HSE06+D3(BJ) gives Sn3STe5 [R3] (remark: doubtful: it relaxed to a cell whose proportions differ from the given one's by over 8%) an electronic density of states near the Fermi level (within about 0.4 eV) of 0.285 states/eV per atom.

BEEF-vdW gives HfSe [P4/nmm] an electronic density of states near the Fermi level (within about 0.4 eV) of 0.558 states/eV per atom.

MS-PBEl predicts that N$_{6}$NbZr$_{5}$ [P$\bar{6}$m2] has an electronic density of states near the Fermi level (within about 0.4 eV) of 0.291 states/eV per atom.

LDA (VWN) predicts that Ni$_{2}$Ti [Cmcm] has an electronic density of states near the Fermi level (within about 0.4 eV) of 0.857 states/eV per atom.